Calculated properties

Compound; Symmetry; Case; Theory; Result
wurtzite gallium nitride; P63mc, No. 186; +4.5% [0001]/[1-100] shear strain; GGA-PBEsol; "energy relative to the unstrained cell 6.559 meV/atom; shear stress 4.091 GPa"
orthorhombic lanthanum gallate; -; (001) biaxial strain, ε = +1.5%; r²SCAN+D4; "energy relative to the unstrained cell 4.631 meV/atom; mean in-plane stress, positive in tension 4.097 GPa"